Computed values

Ag2Au6Ge (Cmmm, orthorhombic); r²SCAN; reflectance (λ = 450 nm) 58 %; reflectance (λ = 550 nm) 77 %; reflectance (λ = 633 nm) 83 %; reflectance (λ = 650 nm) 84 %
Ba4SiTeI2 (P2/m, monoclinic); r2SCAN+rVV10; reflectance (λ = 450 nm) 20 %; reflectance (λ = 550 nm) 21 %; reflectance (λ = 633 nm) 21 %; reflectance (λ = 650 nm) 20 %
AuSb2Se (Pmmm, orthorhombic); r²SCAN; reflectance (λ = 450 nm) 75 %; reflectance (λ = 550 nm) 73 %; reflectance (λ = 633 nm) 69 %; reflectance (λ = 650 nm) 69 %
YTe (P-6m2, hexagonal); r2SCAN+rVV10; reflectance (λ = 450 nm) 35 %; reflectance (λ = 550 nm) 32 %; reflectance (λ = 633 nm) 33 %; reflectance (λ = 650 nm) 33 %
RuPd3Al4 (P4/mmm, tetragonal); r²SCAN; reflectance (λ = 450 nm) 33 %; reflectance (λ = 550 nm) 53 %; reflectance (λ = 633 nm) 59 %; reflectance (λ = 650 nm) 61 %
Pd6Ge2S (P-62m); r²SCAN; reflectance (λ = 450 nm) 52 %; reflectance (λ = 550 nm) 55 %; reflectance (λ = 633 nm) 61 %; reflectance (λ = 650 nm) 60 %
Ca2Au6Ge (P-3m1, trigonal); r²SCAN; reflectance (λ = 450 nm) 62 %; reflectance (λ = 550 nm) 70 %; reflectance (λ = 633 nm) 69 %; reflectance (λ = 650 nm) 69 %
YZr2Ir3 (P4/mmm, tetragonal); r²SCAN; reflectance (λ = 450 nm) 40 %; reflectance (λ = 550 nm) 47 %; reflectance (λ = 633 nm) 52 %; reflectance (λ = 650 nm) 52 %
Au2Al2Bi (I4/mmm, tetragonal); r²SCAN; reflectance (λ = 450 nm) 70 %; reflectance (λ = 550 nm) 70 %; reflectance (λ = 633 nm) 73 %; reflectance (λ = 650 nm) 74 %
Sc6IrAl5 (Cmmm, orthorhombic); r²SCAN; reflectance (λ = 450 nm) 52 %; reflectance (λ = 550 nm) 57 %; reflectance (λ = 633 nm) 59 %; reflectance (λ = 650 nm) 59 %
Cu7Ag (Fmmm); r²SCAN; reflectance (λ = 450 nm) 57 %; reflectance (λ = 550 nm) 66 %; reflectance (λ = 633 nm) 72 %; reflectance (λ = 650 nm) 74 %
CaIr4Bi12 (Im-3); r2SCAN+rVV10; reflectance (λ = 450 nm) 57 %; reflectance (λ = 550 nm) 58 %; reflectance (λ = 633 nm) 60 %; reflectance (λ = 650 nm) 60 %
CoGa3 (Pnma); r²SCAN; reflectance (λ = 450 nm) 51 %; reflectance (λ = 550 nm) 49 %; reflectance (λ = 633 nm) 51 %; reflectance (λ = 650 nm) 51 %
BaSc4Al5 (P4/mmm, tetragonal); r²SCAN; reflectance (λ = 450 nm) 56 %; reflectance (λ = 550 nm) 58 %; reflectance (λ = 633 nm) 60 %; reflectance (λ = 650 nm) 60 %
YMg14Al (Amm2, orthorhombic); r²SCAN; reflectance (λ = 450 nm) 82 %; reflectance (λ = 550 nm) 82 %; reflectance (λ = 633 nm) 83 %; reflectance (λ = 650 nm) 83 %
Mn3SnC (Pm-3m, cubic); r²SCAN; reflectance (λ = 450 nm) 47 %; reflectance (λ = 550 nm) 48 %; reflectance (λ = 633 nm) 49 %; reflectance (λ = 650 nm) 48 %